Calculated properties

r2SCAN on r2SCAN+rVV10 geometries gives a C atom (in C4H13N2O3Si; bonded to 3 H and N; one of 3 alike) of the adsorbed product of the step O-SiH(NMe2)2* + O3 → O-SiH(NMe2)(NMeCH2-OOOH)* (earlier: SiH(NMe2)3 binds at O-H and loses NMe2 as HNMe2) on hydroxylated α-cristobalite SiO₂(101) (single silanols, 4.9 OH/nm²) (coverage 0.61 per nm²) (remark: the product may have lower forms) a ground-state QTAIM charge of C of 0.32 e, a QTAIM charge of C in the presence of the core hole, including the hole's charge of -0.77 e, a change in adsorbate Bader electron population from the ground state to the core-hole state (overestimates electron transfer) of 0.07 and a spread of the C 1s initial-state shifts across like atoms (highest minus lowest) of 0.13 eV. r²SCAN gives an O atom (bonded to 1 In and 2 Ga; 3.69 Å from the defect) at an O vacancy holding one H (charge -1; as H on metal; the missing O was bonded to 1 In and 3 Ga; nearest metals Ga at 1.4 Å, Ga at 2.0 Å, Ga at 2.3 Å, In at 3.1 Å and Ga at 3.3 Å) in amorphous In-Ga-O with In:Ga = 1:2 (remark: not checked against measurements; a learned potential made the glass; metals trap two of the electrons, and in HSE06 such forms are almost never as stable as charge +1; without the cell's charged background, about 0.2 eV higher per unit of positive charge; with the core hole its sign may differ) an initial-state ΔBE(O 1s) vs. the O mean in the defect-free film of -0.01 eV and a defect-induced initial-state shift in the O 1s binding energy of the same atom of 0.02 eV. r²SCAN predicts that the Al_Mo–S_Mo defect pair in Mo (molybdenum) (space group Im3̄m) (108-site supercell, 4.62 Å apart, on lattice sites 4.46 Å apart, sharing 2 host neighbours) has a relaxation volume change ΔV_rel on pairing of -0.3 Å^3, a maximum host-atom displacement of 0.05 Å, a q_Bader(Al) of 1.05 e, a d_min(Al-Mo) of 2.76 Å, an off-center displacement of Al of 0.01 Å and a q_Bader(S) of -1.04 e. r²SCAN gives the Rh_Li defect in rhombohedral lithium metaniobate (space group R3c) (remark: the spin is unsure) a Rh site-projected magnetic moment inside the PAW augmentation sphere, defect charge +5 of 1.35 μB, a Rh site-projected magnetic moment inside the PAW augmentation sphere, defect charge +4 of 1.12 μB, a Rh site-projected magnetic moment inside the PAW augmentation sphere, defect charge +3 of 0.66 μB and a Rh site-projected magnetic moment inside the PAW augmentation sphere, defect charge 0 of 1.54 μB. r2SCAN+rVV10//rev-vdW-DF2 predicts that the conversion of one adsorbed N₂H₄ to 2 adsorbed NH₂ species on the ruthenium (0001) surface precovered by PF₃ at an areal density of 2.9 per nm² (1.02 nm² cell) (remark: the same calculation in rev-vdW-DF2 missed its lab check on clean surfaces' barriers) has an ETS − EIS, with the adsorbed reactant as initial state of 0.55 eV, a reverse activation barrier from the separately adsorbed products of 2.16 eV and a ΔETS relative to the clean surface (gas-phase reference for both) of -0.12 eV. r²SCAN predicts that Be_Ga-Ge_Ga in β-gallium sesquioxide (in its lowest form at each charge) (remark: the supercell may bias an open shell's anisotropy; not checked against measurements) has a linear strain dependence of the formation energy under in-plane biaxial tension on (001), defect charge +1, Fermi level pinned at the valence band edge of 138 meV/% and a ∂E_form/∂ε for [100] uniaxial loading with free lateral relaxation, tensile strain positive, charge +1, Fermi energy at the VBM of 19 meV/%. PBEsol ΔSCF on r2SCAN+rVV10 geometries gives a surface Hf atom (bonded to 4 F and 4 O; 2.2 Å below the adsorbate-free surface's top heavy atom; one of 2 alike) beside intact adsorbed CoCp(CO)2 on fluorinated (1̄11) surface of monoclinic HfO₂ with 18.3 F atoms per nm² (coverage 0.76 per nm²) (remark: its lab check passed, but had no case like this; the surface is metastable, as it has a lower form; its calibration, in a metal, may not carry over; a bond of the surface opens; less sure, as electrons probably drifted into a level that the hole pulls down; less sure for a transition metal in a compound) a binding energy Eb of the hafnium 4f7/2 level with respect to the vacuum level of the surface without adsorbates (calibrated to one measured line) of 24.25 eV. HSE06 ΔSCF on r2SCAN geometries gives a Ga atom (neighbours O at 1.82, 1.82, 1.84 and 1.89 Å; nearest metal Ga at 3.15 Å) in amorphous In-Ga-O with In:Ga = 1:5 (defect-free, quenched sample 6) (remark: not checked against measurements; a learned potential made the glass) an EB(Ga 2p) − ⟨EB(Ga 2p, defect-free film)⟩ of 0.12 eV. ωB97M-V/SMD//B3LYP-D4 gives the fourth intermediate in the aqueous cleavage of the Si-C bond of SiF3-CH2SiH3 (a cluster model of SiC or SiCO) by NH2O⁻ (3 further explicit waters, etchant at 1 mol/L, associative path; at this point: adduct) a Si(central)–C(leaving) Wiberg index of 0.68, an IAO-derived charge of the silicon center of 1.82 e and a leaving-carbon IAO charge of -1.09 e. rev-vdW-DF2 gives solid Cr(C8H12BN)(CO)3 (C8H12BN has SMILES C1=CB2CCCCN2C=C1) (molecular crystal, space group P21/c, 4 formula units per primitive cell) (remark: this method missed its lab check on differences between like compounds) a change in zero-point vibrational energy (ZPVE) upon sublimation of -3.9 kJ/mol. binary-encounter-Bethe (BEB) theory on G0W0 levels//ωB97X-D3(BJ) predicts that gaseous Ti(iPr)Cl3 (name: trichloro(isopropyl)titanium) (remark: not checked against measurements) has an electron collisional ionisation rate coefficient in a Maxwellian plasma with kT_e = 2 eV of 3.9e-16 m³/s, an electron collisional ionisation rate coefficient in a Maxwellian plasma with kT_e = 3 eV of 3.8e-15 m³/s, an electron collisional ionisation rate coefficient in a Maxwellian plasma with kT_e = 5 eV of 2.8e-14 m³/s and an electron collisional ionisation rate coefficient in a Maxwellian plasma with kT_e = 10 eV of 1.5e-13 m³/s. HISS gives the Al_Ge defect in quartz-type germanium(IV) oxide (net spin 2 μB at charge +1 and 1 μB at charge 0, in a metastable form at charge +1) (remark: such barriers missed their lab check, and real ones can be far lower) a Marcus barrier for hole capture in charge state 0 of 0.02 eV. HSE06 predicts that the Fe_Y defect in C-type yttrium sesquioxide (charge -2, spin 3/2, on the Y site with 6 O at a mean 2.28 Å, about C1 symmetry, nucleus: Y with 6 O at 2.23 to 2.35 Å, 3.27 Å from the atom with the most spin) (remark: hardly checked against measurements for such a metal; the isotropic part lacks core polarization) has an A_iso(⁸⁹Y) of 5.70 MHz and an axial component b of the ⁸⁹Y hyperfine tensor (where A∥ = a + 2b) of 0.28 MHz. HISS predicts that the Mo_Cd defect in CdTe (cadmium(II) telluride) (net spin 3 μB at charge +1 and 4 μB at charge 0) has an offset ΔQ of the potential energy curve minima for charge states +1 and 0 of 5.78 amu^½ Å and a largest shift in atomic position between the relaxed +1 and 0 charge states of 0.23 Å. r²SCAN predicts that Be_Al-O_N in AlN (aluminium nitride) (charge 0, atom: O with 3 Al at 1.84 to 1.86 Å, part of the defect) has an O Bader charge q (ground state) of -1.70 e. DD-r2SCAN gives Va_O-Va_O in α-aluminum(III) oxide (net spin 0 μB at charge 0 and 1 μB at charge -1) (remark: such barriers missed their lab check, and real ones can be far lower) an Eb,n (classical, CC diagram, q = 0 before capture) of 0.17 eV and a Marcus barrier for conduction-band electron capture by the 0 charge state of 0.08 eV. PBEsol ΔSCF on r2SCAN+rVV10 geometries gives a C atom (in C4H13HfN2O; bonded to 3 H and N; one of 4 alike) of the adsorbed product of the step O-Hf(NMe2)3* + H2O → O-Hf(NMe2)2(OH)* + HNMe2 (earlier: Hf(NMe2)4 binds at O-H and loses NMe2 as HNMe2) on hydroxylated monoclinic ZrO₂(001) surface (7.5 bridging OH/nm²) (coverage 0.93 per nm²) (remark: its lab check passed, but had no case like this; the product may have lower forms) a binding energy Eb of the carbon 1s level with respect to the vacuum level of the surface without adsorbates (calibrated to one measured line) of 290.42 eV. harmonic transition-state theory on RPBE//rev-vdW-DF2 gives AlCl₃* → AlCl₂* + Cl*, Al/Ni-terminated NiAl(110), 3.0 Me-amd nm⁻² precoverage (1.64 nm² cell, Me-amd: N,N'-dimethylacetamidinate) (remark: any barrier to entering the layer is left out; may be too fast, as any rise to the separated fragments isn't counted) a log10 of the reactive sticking probability at 300 °C, assuming no blocking by the layer of -24.6. ωB97M-V//ωB97X-D3(BJ) gives the reactant complex of the gas-phase protolysis AlH(CH3)2 + CH3CH(CH3)OH → Al(CH3CH(CH3)O)(CH3)2 + H2 (singlet) (remark: not checked against measurements) a ΔH_298 with respect to the isolated reactants of -89.7 kJ/mol. PBEsol ΔSCF on r2SCAN geometries predicts that C_As-Te_As in GaAs (gallium monoarsenide) (charge 0, atom: Ga with 1 C at 2.02 Å, 2 As at 2.49 Å and 1 Te at 2.76 Å, 2.0 Å from the defect) (remark: such values missed their lab check, which had only other elements; one k-point can split like atoms by about 0.3 eV) has an EB(Ga 2p) − EB(Ga 2p, perfect crystal) of 0.12 eV. HSE06 on r2SCAN geometries gives beryllium-doped InSb (F-43m) with a dopant concentration of 4.5×10²⁰ atoms/cm³ (3.12% of the indium replaced) (periodic array of neutral dopants, at the undoped r2SCAN+rVV10 lattice, no spin-orbit coupling) (remark: this method missed its lab check) an optical band gap widening of 0.409 eV, an optical m* for p-type carriers of 0.376 m_0 and an intraband plasma frequency of 1.29 eV. optB88-vdW//rev-vdW-DF2 predicts that the reaction AlH(CH3)2* → AlH(CH3)* + CH3* on Al-terminated RuAl(100) precovered with 2.5 Me-amd per nm² (1.61 nm² cell, Me-amd: N,N'-dimethylacetamidinate) (remark: the same calculation in rev-vdW-DF2 missed its lab check on clean surfaces' barriers) has an ETS − EIS, with the adsorbed reactant as initial state of 0.94 eV, a reverse activation barrier from the separately adsorbed products of 0.86 eV and a transition-state energy referenced to the vapour-phase reactant of -0.84 eV. HSE06+D3(BJ) gives an O vacancy near the interface of amorphous Al2O3 on monolayer WSe2 (4.3 Å into the amorphous Al2O3 from interface 2, at a site bonded to 3 Al) (remark: one site in one model; includes a wider rearrangement of the stack; the defect moves or rebonds away from this site; not converged with the cell's size; a lower structure may be missing; this method missed its lab check) a Hubbard U of the defect level, U_eff, with q = +1 as the middle charge state of -1.72 eV. r²SCAN predicts that a Ga atom (bonded to 4 O; 2.71 Å from the defect) at interstitial H (charge -1; as a hydroxyl; nearest metals Zn at 2.5 Å, Ga at 2.5 Å, Zn at 2.6 Å, Ga at 2.7 Å and Zn at 2.8 Å) in amorphous Ga-Zn-O with Ga:Zn = 1:2 (remark: not checked against measurements; a learned potential made the glass; it may ionize in a larger cell; metals trap two of the electrons, and in HSE06 such forms are almost never as stable as charge +1; without the cell's charged background, about 0.2 eV higher per unit of positive charge; with the core hole its sign may differ) has an initial-state ΔBE(Ga 1s) vs. the Ga mean in the defect-free film of -0.07 eV and a defect-induced initial-state shift in the Ga 1s binding energy of the same atom of -0.23 eV. rev-vdW-DF2 gives 6-atom Sn cluster on the clean buckled-dimer Ge(100)-p(2×2) surface (lowest form found, unreacted with the surface) (remark: the same calculation in r2SCAN+rVV10 missed its lab check; a larger cell may hold a lower, longer shape; rests on an intact structure that is metastable against reacting with the surface; the program warned about an electronic state; the flat form isn't level) a per-atom atomisation energy of the adsorbed cluster into gas-phase atoms, leaving the clean slab of 3.38 eV. PBEsol (partly with r2SCAN force constants) + T-matrix and Boltzmann transport predicts that the B_As defect in AlAs (aluminium arsenide) (neutral, 2 unpaired electrons) (remark: the same calculation in r2SCAN missed its lab check; leaves out scattering by the defect's spin or reorientation; rough, as its electronic state depends on the k-points; sensitive to a small gap between the defect's levels) has a lattice heat conductivity for 1 × 10¹⁷ defects per cubic centimetre at 300 K of 70.3 W/(m K), a κL at 300 K with 1 × 10¹⁸ defects/cm³ of 68.3 W/(m K), a phonon contribution to the thermal conductivity at 300 K with 1 × 10¹⁹ defects per cm³ of 54.9 W/(m K), a kph (300 K, defect conc. 1e20 cm⁻³) of 25.5 W/(m K) and a phonon heat conductivity for 1 × 10²¹ defects per cubic centimeter at 300 K of 8.47 W/(m K). PBEsol on r2SCAN geometries gives vacancy-assisted Sc migration in Ir (iridium) (space group Fm3̄m) (on Ir's site, paired with a vacancy of Ir) (remark: the same calculation in r2SCAN missed its lab check on differences between solutes) an activation energy for diffusion including vacancy formation, thermal equilibrium vacancies of 4.55 eV and an Ea for diffusion at constant cv of 2.72 eV. rev-vdW-DF2//r2SCAN+rVV10 gives the reaction CH3Cl(g) → CH3* + Cl* (dissociative adsorption) at the two atoms of one dimer (bare Si and bare Si) on otherwise H-covered 3C-SiC(001)-2×1 (1.52 nm² cell) (remark: r2SCAN+rVV10 missed its lab check on barriers) an activation energy with respect to the adsorbed reactant of 0.44 eV, a transition-state energy relative to the separated reactants of -0.21 eV and a reverse barrier of 3.99 eV. r2SCAN+rVV10 gives polar orthorhombic (Pca21) HfO2 with La on 6.25% of the cation sites and compensating vacancies on 1.56% of the O sites (clamped to the polar phase's (111) plane at +2% biaxial strain, in its own lowest orientation, one quasi-random Hf30La2O63 cell) an average AIM (Bader) charge of La of 2.14 e, an average AIM (Bader) charge of Hf of 2.73 e and an average AIM (Bader) charge of O of -1.37 e. HSE06 ΔSCF on r2SCAN+rVV10 geometries predicts that a W atom (bonded to 4 N, and to 3 N of the surface) of intact adsorbed W(NtBu)2(NMe2)2 on bare β-Si₃N₄ (0001) surface (coverage 0.67 per nm²) (remark: not checked against measurements; the surface is metastable, as it has a lower form; partly dissociated, with a bond stretched by over 18%; less sure, as electrons probably drifted into a level that the hole pulls down; less sure for a transition metal in a compound) has a core-level W 4f7/2 binding-energy shift (relative to W bonded to 4 N in gaseous W(NtBu)2(NMe2)2) of 2.02 eV. BEEF-vdW on rev-vdW-DF2 geometries predicts that an ordered monolayer of the amine C18H39N (R-NH2 → RNH2*, R = octadecyl) on bare tetragonal SrTiO3(001), SrO-ended (3.3 molecules per nm², 1 per cell) (remark: this kind of calculation missed its lab check; such changes were mostly too negative) has a work function shift relative to the uncoated surface, from the vacuum potential step in the absence of band bending of 0.18 eV. HSE06 gives a Si atom (bonded to 3 C at 1.87 to 1.93 Å and 1 Si at 2.44 Å; 2.1 Å from the defect's centre; 0.7 Å into the 4H-SiC from the interface) at an O vacancy with added H (charge +1; 0.7 Å into the amorphous SiO2 from the interface) in a stack of SiO₂-covered 4H-SiC(112̄0) (remark: one small model of the interface; the passivant doesn't stay bonded at the defect) a silicon partial atomic charge (IAO scheme, ground state) of 0.78 e.